the reaction MoH2Cp2* → MoHCp2* + H* on Mo(321) precovered with 10.8 O per nm² (1.67 nm² cell) was studied in rev-vdW-DF2 (remark: this method missed its lab check on clean surfaces' barriers; no saddle, as the path falls straight to the products; the top lies below the separated reactants or products), where its barrier along the proposed path, relative to the gas-phase reactant equals -1.53 eV.
the dissociation Si3H8* → SiH3SiH2SiH2* + H* on the mixed Ni/Si-terminated NiSi(111) surface precovered with 1.9 dmap per nm² (1.54 nm² cell, dmap: 1-dimethylamino-2-propoxide) was studied in r2SCAN+rVV10//rev-vdW-DF2 (remark: the same calculation in rev-vdW-DF2 missed its lab check on clean surfaces' barriers; the layer has a lower arrangement that the search missed; getting through the layer probably has a higher barrier; no saddle, as the path falls straight to the products; the top lies below the separated reactants or products), where its barrier along the proposed path, relative to the gas-phase reactant equals -0.60 eV.
Within rev-vdW-DF2, the step SiH(CH3)3* → Si(CH3)3* + H* on hfac-precovered Ru(0001) (1.3 hfac/nm²) (1.59 nm² cell, hfac: hexafluoroacetylacetonate) (remark: this method missed its lab check on clean surfaces' barriers; any barrier to entering the layer is left out; no saddle was found on the path) is found to have a barrier along the proposed path, relative to the gas-phase reactant of -1.26 eV.
the reaction Ir(C2H4)2(Cp)* → Ir(cyclo[CCHCHCHCH])(C2H4)2* + H* on Ir(111) precovered with 5.0 O per nm² (1.61 nm² cell) was studied in rev-vdW-DF2 (remark: this method missed its lab check on clean surfaces' barriers; the barrier may be too low, as DFT didn't follow the whole path; any barrier to entering the layer is left out; no saddle, as the path falls straight to the products), where its barrier along the proposed path, relative to the gas-phase reactant equals -0.92 eV.
Within rev-vdW-DF2, SiH3N(CH3)2(ads) → SiH2N(CH3)2(ads) + H(ads) on Si-terminated NbSi2(10-12), N(CH3)2-precovered at 3.9 nm⁻² (1.53 nm² cell) (remark: this method missed its lab check on clean surfaces' barriers; the layer rearranges into a higher form than its reference, and a lower one may exist; getting through the layer probably has a higher barrier; no saddle, as the path falls straight to the products; the top lies below the separated reactants or products) is found to have a barrier along the proposed path, relative to the gas-phase reactant of -0.42 eV.
the H-transfer step from adsorbed SiH2(CH3)2 to the Pt(111) surface, SiH2(CH3)2* → SiH(CH3)2* + H* was studied in rev-vdW-DF2 (remark: this method missed its lab check; it probably has a faster way to split; no saddle was found on the path; a reactant or product has no intact minimum), where its barrier along the proposed path, relative to the gas-phase reactant equals -0.39 eV.
Within r2SCAN+rVV10//rev-vdW-DF2, the dissociation of adsorbed SiH3CH3 into adsorbed CH3 and SiH3 on Si-terminated CoSi2(111) with 9.9 preadsorbed Cl atoms per nm² (1.12 nm² cell) (remark: the same calculation in rev-vdW-DF2 missed its lab check on clean surfaces' barriers; the layer has a lower arrangement that the search missed; the surface itself rearranges; may include a further rebuilding of the surface; no saddle, and the path may rise further) is found to have a barrier along the proposed path, relative to the gas-phase reactant of 3.27 eV.
Within rev-vdW-DF2, SiBr3I* → SiBr3* + I* on the Si/Ti-terminated C54-TiSi2(131) surface (lattice parameters a < b < c) (remark: this method missed its lab check; it probably has a faster way to split; no saddle, as the path falls straight to the products; the top lies below the separated reactants or products) is found to have a barrier along the proposed path, relative to the gas-phase reactant of -2.59 eV.
the reaction SiBrI3* → SiBrI2* + I* on Si-terminated ZrSi2(021) (axes c < a < b) was studied in rev-vdW-DF2 (remark: this method missed its lab check; no saddle, as the path falls straight to the products; the top lies below the separated reactants or products), where its barrier along the proposed path, relative to the gas-phase reactant equals -0.98 eV.
the decomposition of O3* into O2* and O* over Rh(211) with MeCp preadsorbed at 1.7 × 10¹⁴ cm⁻² (1.78 nm² cell) was studied in r2SCAN+rVV10//rev-vdW-DF2 (remark: the same calculation in rev-vdW-DF2 missed its lab check on clean surfaces' barriers; the layer has a lower arrangement that the search missed; no saddle was found on the path; the slab's lower magnetic state isn't used), where its barrier along the proposed path, relative to the gas-phase reactant equals -3.59 eV.
the reaction Si3H8* → SiH3SiH2* + SiH3* on Si-terminated tetragonal WSi2(112) precovered with 9.6 CO per nm² (1.24 nm² cell) was studied in RPBE//rev-vdW-DF2 (remark: the layer has a lower arrangement that the search missed; the surface itself rearranges; counts from the reactant's rearranged layer; the search may have missed a lower arrangement of the layer; may include a further rebuilding of the surface; the layer is metastable; a lower path may have been missed; no saddle, and the path may rise further), where its barrier along the proposed path, relative to the gas-phase reactant equals 3.31 eV.
Within rev-vdW-DF2, the reaction Al(CH3CH(CH2)CH3)3* → Al(CH3CH(CH2)CH3)2* + CH3CH(CH2)CH3* on Al/Sc-terminated Al3Sc(111) precovered with 15.3 Al per nm² (2.03 nm² cell) (remark: this method missed its lab check on clean surfaces' barriers; the surface itself rearranges; the layer rearranges into a higher form than its reference, and a lower one may exist; no saddle, as the path falls straight to the products; the top lies below the separated reactants or products) is found to have a barrier along the proposed path, relative to the gas-phase reactant of -1.34 eV.
Within optB88-vdW//rev-vdW-DF2, the reaction AlH3(N(CH3)3)* → AlH3* + N(CH3)3* on Al-terminated γ-TiAl(110) precovered with 3.7 CH3CH(CH3)O per nm² (1.37 nm² cell) (remark: the same calculation in rev-vdW-DF2 missed its lab check on clean surfaces' barriers; the layer rearranges into a higher form than its reference, and a lower one may exist; the search may have missed a lower arrangement of the layer; the barrier may be far too high, as the top wasn't joined to the reactant; no saddle, as the path falls straight to the products) is found to have a barrier along the proposed path, relative to the gas-phase reactant of 0.13 eV.